DFT results

r²SCAN+SOC run on ordered LaRuGe0.5Si0.5 (P4mm), at 2 GPa finished: average volume per atom = 21.3 Å³ per atom
M06-2X run on Cs2Sn2Cl5I (Amm2), +1% biaxial strain in the (001) plane finished: calculated band gap = 4.25 eV
GGA-PBEsol run on Rb2K3LiO2Te (Pmm2) finished: effective mass of electrons = 0.38 mₑ
HSE run on ordered CoPSe0.25S0.75 (R3), +1.2% biaxial strain in the (10-10) plane finished: calculated band gap = 1.87 eV
HSE run on copper nickel silicide CuNi2Si (I4/mcm), on the lattice of PtNi2Si finished: mean density of states in a window of roughly ±0.4 eV centred on E_F = 0.313 states/eV per atom
r²SCAN run on chromium vanadium cobalt silicide CrVCoSi (F-43m) finished: Hill shear modulus = 138.2 GPa, VRH Young's modulus = 350.7 GPa, c11 = 441.2 GPa, c12 = 158.8 GPa, c44 = 136.2 GPa, Poisson's ratio ν_H in the Hill approximation = 0.269
TPSS run on AlB2P3 (P3m1), -0.75% uniaxial strain along [0001] finished: calculated band gap = 0.33 eV
PET-OMat-S (machine-learned potential) run on Si3Ge7 (R3m), +1% biaxial strain in the (0001) plane finished: average volume per atom = 23.1 Å³ per atom
TASK run on strontium gold phosphide Sr2AuP (R3m) (remark: doubtful) finished: orientationally averaged effective hole mass (harmonic average) = 1.682 mₑ
r²SCAN+D3(BJ) run on potassium zinc fluoride K3ZnF6 (P-1), +1.5% biaxial strain in the (001) plane (remark: doubtful: a missing or small moment may come from starting with too little spin, or none) finished: mean density of states in a window of roughly ±0.2 eV centred on E_F = 0.997 states/eV per atom
r²SCAN run on ScPdSn (F-43m), on the lattice of ScNiSn finished: mean density of states in a window of roughly ±0.2 eV centred on E_F = 0.817 states/eV per atom, ⟨v_F⟩ = 3.812 10⁵ m/s, isotropically averaged Drude plasma energy = 4.586 eV, ρ_0λ averaged over transport directions = 10.82 10⁻¹⁶ Ω m²
RPA@r²SCAN run on intermetallic ZrIrBi (F-43m) finished: formation energy = -0.75 eV atom⁻¹